Simulation summary

With LDA, we obtain for V4Ru4Ni5 in I4/m a D(E) averaged from about 0.4 eV below to about 0.4 eV above E_F of 0.964 states/eV per atom.

With r2SCAN+D3(BJ), we obtain for substitutional indium on the gold site (InAu) in monoclinic AgAu4 in C2/m, no. 12 (1 out of 24) a D(E) averaged from about 0.4 eV below to about 0.4 eV above E_F of 0.263 states/eV per atom.

With r2SCAN+SOC, we obtain for substitutional yttrium on the niobium site (YNb) in A15 triniobium germanide in Pm-3n, no. 223 (1 out of 24) (remark: doubtful: the average over energy may be far from the value at the Fermi level itself, and can even change the other way) a D(E) averaged from about 0.4 eV below to about 0.4 eV above E_F of 0.979 states/eV per atom.

Calculations on NbV3B4 in Cm with GGA-PBEsol yield a D(E) averaged from about 0.4 eV below to about 0.4 eV above E_F of 0.328 states/eV per atom and a mixing energy relative to NbB and VB in the Cmcm structure of 45.79 meV atom⁻¹.

Calculations on substitutional cobalt on the platinum site (CoPt) in rhombohedral Ni3Pt2 in R-3m, no. 166 (1 out of 14) with r²SCAN yield a D(E) averaged from about 0.4 eV below to about 0.4 eV above E_F of 0.868 states/eV per atom, a spin polarization near the Fermi level of -62.48 %, a total spin magnetic moment of the cell of 23.04 Bohr magnetons and a highest spin magnetic moment among all atomic sites of 2.054 Bohr magnetons.

Calculations on K substituting for Ba (site 2 of 2) in 6H-BaFeO3 in P63/mmc (1 in 6) with HSE yield a D(E) averaged from about 0.4 eV below to about 0.4 eV above E_F of 0.103 states/eV per atom, a spin polarization near the Fermi level of 86.97 %, a total spin magnetic moment of the cell of 23 Bohr magnetons and a highest spin magnetic moment among all atomic sites of 4.068 Bohr magnetons.

Calculations on tetragonal Ni3NbCa2As4 in P-4m2, no. 115 with GGA-PBEsol yield a D(E) averaged from about 0.4 eV below to about 0.4 eV above E_F of 0.492 states/eV per atom.

Calculations on a neutral interstitial carbon atom (C_i) in orthorhombic Mo13Nb3 in Amm2, no. 38 (periodic cell with 32 atoms) with r²SCAN yield a D(E) averaged from about 0.4 eV below to about 0.4 eV above E_F of 0.550 states/eV per atom.

Calculations on hexagonal Bi3Au3Ba in P6_3/m, no. 176 with GGA-PBEsol yield a D(E) averaged from about 0.4 eV below to about 0.4 eV above E_F of 0.383 states/eV per atom, a polycrystalline shear modulus in the Voigt-Reuss-Hill approximation of 16.09 GPa, an E_VRH of 43.79 GPa, a c11 of 62.58 GPa, a c12 of 38.62 GPa and a c13 of 48.12 GPa.

Calculations on cubic AlCuAgSc in F-43m, no. 216 with LAK yield a D(E) averaged from about 0.4 eV below to about 0.4 eV above E_F of 0.358 states/eV per atom.

With r2SCAN+SOC, we obtain for a neutral Ru vacancy in RuRhPt6 in P4/mmm (32-atom cell) a D(E) averaged from about 0.4 eV below to about 0.4 eV above E_F of 1.375 states/eV per atom.

With GGA-PBEsol, we obtain for substitutional germanium on the silicon site (GeSi) in A15 Nb3Si in Pm-3n, no. 223 (1 out of 8) a D(E) averaged from about 0.4 eV below to about 0.4 eV above E_F of 1.070 states/eV per atom.

With r2SCAN-L, we obtain for neutral niobium on the tantalum site (NbTa) in tetragonal Ru6NbTa2Ti3 in I4/mmm, no. 139 (periodic cell with 24 atoms) a D(E) averaged from about 0.4 eV below to about 0.4 eV above E_F of 1.122 states/eV per atom.

Calculations on ScZr2P in Cmcm with GGA-PBEsol yield a D(E) averaged from about 0.4 eV below to about 0.4 eV above E_F of 0.891 states/eV per atom.

With HSE, we obtain for the neutral gold self-interstitial (Au_i) in tetragonal Ga2Au2Y in I4/mmm, no. 139 (periodic cell with 25 atoms) a D(E) averaged from about 0.4 eV below to about 0.4 eV above E_F of 0.329 states/eV per atom.

With GGA-PBEsol, we obtain for a neutral Ag vacancy in Au2Ag in Cmcm (36-atom cell) a D(E) averaged from about 0.4 eV below to about 0.4 eV above E_F of 0.278 states/eV per atom.